Computed values

- ScZr2C3 (I4/mmm): rev-vdW-DF2 (remark: doubtful: it includes the strain energy of another functional's geometry) heat of formation -0.8 eV atom⁻¹
- In3GaAs4 (R3m), Te substituting for As (site 4 of 4), 1 in 16: PET-MAD-S 1.6 (machine-learned potential) substitution energy -0.1 eV
- GaSn (I-4m2): r2SCAN meta-GGA V/N 23 Å^3/atom
- (11-20)-oriented Ga2NAs surface (P3m1), 3.6 Å thick film: DFT (PBE) theoretical direct band gap 1.997 eV
- (100)-oriented ZnSb2O6 surface (P42/mnm), 7.0 Å thick film: DFT (PBEsol) E_surf 1.2 J/m^2
- Ni3Sn (Pmmn), (100) surface, 8.4 Å film: r2SCAN meta-GGA E_surf 1.6 J/m^2
- BiNbS2Se2 (Pm), ultrathin sheet, 3-layer stack: DFT-LDA (remark: doubtful) electron affinity χ 5.6 eV
- (11-20)-oriented PbZnS2 surface (R3m), 3.9 Å thick film: HSE06@PBE theoretical direct band gap 2.884 eV